At the r2SCAN+U level, Sr2MnScO6 (Fm-3m) shows a nearest-neighbour bond length d(Mn–O) of 1.88 angstrom, a nearest-neighbour bond length d(Sc–O) of 2.06 angstrom and a nearest-neighbour bond length d(Sr–O) of 2.79 angstrom.
At the r2SCAN shifted to the HSE06 gap level, orthorhombic MgCrVS4 (Imma, #74) shows an index of refraction for a-polarized light (589 nm) of 2.55, a n (E ∥ b, λ = 589 nm) of 2.81 and a c-axis refractive index at 589 nm of 2.92.
At the r2SCAN level, orthorhombic BaPd2Zn5 (Immm, #71) shows a Fermi-level density of states of 0.45 per eV per atom.
According to r2SCAN, tetragonal Rb2KHg2F7 (I4/mmm, #139) has a CBM effective mass of 0.55 m0.
According to r2SCAN, orthorhombic LaYNi2Si4 (Amm2, #38) has an unscreened plasma energy of the conduction electrons of 4.43 eV, a minimum unscreened ħω_p over polarizations of 3.46 eV, an energy of the lowest plasmon mode of 15.85 eV, an αs (opaque sample) of 46 %, a visible light transmittance of a 10 nm film of 28 % and a spectral width of the hyperbolic regime of 0.00 eV.
According to r2SCAN+rVV10, trigonal Sn2Sb2Se5 (P-3m1, #164) has an elastic shear modulus of 24.4 GPa, a modulus of elasticity of 61.0 GPa, a lateral contraction ratio ν of 0.25, a crystal density of 5.98 g/cm^3, a B of 38.4 GPa and a universal elastic anisotropy (AU) of 1.3.
At the r2SCAN level, orthorhombic Ba2Au2In (Cmmm, #65) shows an unscreened plasma energy of the conduction electrons of 4.03 eV, a minimum unscreened ħω_p over polarizations of 3.70 eV, an energy of the lowest plasmon mode of 8.12 eV, a LSPR quality factor −ε′/ε″ (λ = 633 nm) of 0.15, an αs (opaque sample) of 44 % and a visible light transmittance of a 10 nm film of 40 %.
According to r2SCAN, orthorhombic Sc11Zn4In9 (Cmmm, #65) has a nearest-neighbour bond length d(Sc–Zn) of 2.79 angstrom, a nearest-neighbour bond length d(Zn–In) of 2.90 angstrom and a nearest-neighbour bond length d(Sc–In) of 3.03 angstrom.
At the r2SCAN level, orthorhombic ScZr2Fe (Pnma, #62) shows a largest sphere-integrated spin magnetic moment of 1.48 μB and a min E(other magnetic orders) − min E(altermagnetic orders) of -9.3 meV per magnetic atom.
According to r2SCAN, monoclinic Mg6PtZn5 (P2/m, #10) has an imaginary part of the interband dielectric function at 3 eV of 6.8 and an imaginary part of the interband dielectric function at 5 eV of 2.7.
According to r2SCAN, monoclinic Li3TbY2Se6 (C2/m, #12) has an E(VB) − E(VB−1) of 0.05 eV.
At the r2SCAN level, Ba3HoRu2O9 (P63/mmc) shows an elastic shear modulus of 58.4 GPa, a modulus of elasticity of 153 GPa, a lateral contraction ratio ν of 0.31, a crystal density of 7.04 g/cm^3, a B of 133 GPa and a universal elastic anisotropy (AU) of 0.20.
At the r2SCAN level, YScPd2Sb2 (Pm) shows an average net Bader charge per Y atom of 1.73 e, an average net Bader charge per Sc atom of 1.64 e, an average net Bader charge per Pd atom of -1.09 e and an average net Bader charge per Sb atom of -0.59 e.
According to HSE06, sulvanite-type copper vanadium telluride has a calculated smallest direct gap of 1.34 eV, a calculated SOC-corrected band gap of 0.99 eV and a calculated smallest direct gap including spin–orbit coupling (SOC) of 1.35 eV.
At the r2SCAN level, NiCr2S4 (C2/m) shows an average volume per atom of 16.1 Å³/atom.
At the r2SCAN level, orthorhombic Rh6CuIn5 (Cmmm, #65) shows a formation energy of -0.45 eV atom⁻¹.